DFT results

## IrTaNbO₇ (R3m, no. 160)
r2SCAN+rVV10 results
remark: the magnetic order is undecided
magnetic moment per atom: 0.1 μB per atom

## Cu₂TiSeO₆ (P6₃22, no. 182)
r2SCAN+rVV10 results
magnetic moment per atom: 0.0 μB per atom

## Pt₂CrTe₂ (R3m, no. 160)
DFT-r2SCAN results
magnetic moment per atom: 0.0 μB per atom

## TiMoAl₂ (Pmmm, no. 47)
DFT-r2SCAN results
magnetic moment per atom: 0.0 μB per atom

## Ti₃Mo₁₃ (Amm2, no. 38)
DFT-r2SCAN results
magnetic moment per atom: 0.0 μB per atom

## TiMoAl₆ (Cmmm, no. 65)
DFT-r2SCAN results
magnetic moment per atom: 0.0 μB per atom

## Ba₅Mn₃Os₂O₁₅ (R-3m, no. 166)
r2SCAN+U results
magnetic moment per atom: 0.3 μB per atom

## WCuSi (P4/nmm, no. 129)
DFT-r2SCAN results
magnetic moment per atom: 0.0 μB per atom

## BaMgSn₂Se₆ (P2₁/c, no. 14)
DFT-r2SCAN results
magnetic moment per atom: 0.0 μB per atom

## AlF (P1)
DFT-r2SCAN results
magnetic moment per atom: 0.0 μB per atom

## NiCoSe4 (P2/m)
DFT-r2SCAN results
magnetic moment per atom: 0.0 μB per atom

## Er₂LuC₂ (P3m1, no. 156)
DFT-r2SCAN results
remark: 4f moments left out
magnetic moment per atom: 0.0 μB per atom

## Zn₉Be₂Mn₂As₂Te₁₀ (P3m1, no. 156)
r2SCAN+rVV10 results
magnetic moment per atom: 0.0 μB per atom

## Nb₅As₄ (I4/m, no. 87)
DFT-PBEsol results
magnetic moment per atom: 0.0 μB per atom

## Co₈GeS₈ (Fm-3m, no. 225)
DFT-r2SCAN results
magnetic moment per atom: 0.0 μB per atom

## MgMn3Ni4Sb4 (P-43m)
DFT-r2SCAN results
magnetic moment per atom: 1.0 μB per atom